Sr$_{2}$MgSn$_{2}$ (C2/m, #12) by DFT-r2SCAN → occupation n_5s per Sn atom 1.7, mean energy of the filled tin 5s states measured from the Fermi level -7.48 eV, occupation n_5p per Sn atom 4.0, mean energy of the filled tin 5p states measured from the Fermi level -2.08 eV
Sc2HfZr (R3m) by DFT-r2SCAN → modulus of the zirconium nuclear quadrupole coupling e²Qq/h 12.7 MHz, highest Zr NQR frequency 3.82 MHz
Ba3SmRu2O9 (P63/mmc) by DFT-r2SCAN → compression modulus 127 GPa
Tb$_{2}$SnS$_{5}$ (Pbam, #55) by DFT-r2SCAN (remark: 4f levels left out) → band gap pressure coefficient 8.5 meV/GPa, computed change in band gap per unit volumetric strain -0.72 eV, computed volume deformation potential of the minimum direct band gap -1.03 eV, bulk modulus of elasticity 84.4 GPa